DFT results

antiparallel bilayer HfS2 with AbC AcB stacking (site letters run upward, anions uppercase, external field D/ε0 measured along the upward normal, nuclei fixed, step = V_above − V_below in vacuum once the external field's own potential is taken out) was studied in r2SCAN+rVV10 (remark: not checked against measurements), where its Δφ (D/ε_0 = -2 V/nm) equals -1822.9 mV, its Δφ (D/ε_0 = -1 V/nm) equals -894.7 mV, its Δφ (D/ε_0 = -0.4 V/nm) equals -338.1 mV, its Δφ (D/ε_0 = 0 V/nm) equals 33.1 mV, its Δφ (D/ε_0 = 0.4 V/nm) equals 404.2 mV and its Δφ (D/ε_0 = 1 V/nm) equals 961.1 mV.